With DFT-PBEsol, we obtain for a (010) slab of PbCd$_2$ZnSe$_4$ (space group Cm) (film thickness 10.6 Å) a calculated band gap of 1.09 eV.

Calculations on a (101) slab of MgPd$_5$Ag$_4$ (space group P4/mmm) (film thickness 12.3 Å) with DFT (r2SCAN) yield a calculated band gap of 0.00 eV.